Formula & Symmetry & Case & Functional & Remark & Resonance frequency for phonon scattering [THz] \\
\hline
4H-SiC & P63mc & Mn on Si's site, 4H polytype, quasi-cubic (k) Si site, charge +1, 2 unpaired electrons & PBEsol (partly with r2SCAN force constants) + T-matrix & not checked against measurements; the defect's scattering is probably a little low; a weak resonance can come from the cell's size; leaves out scattering by the defect's spin or reorientation; from a small supercell, whose images affect the defect strongly & 6.2 \\